Calculated properties

At the SOGGA level, PdNi5Na4 (space group Cm) shows a N(E) within ~0.4 eV of EF of 1.112 states/eV per atom, a spin polarization around the Fermi energy of -42.98 %, a highest spin moment of any atom of 0.480 μ_B and a ΔE_mix vs. Immm Na2Pd3 and Immm Na2Ni3 of -1.861 meV per atom.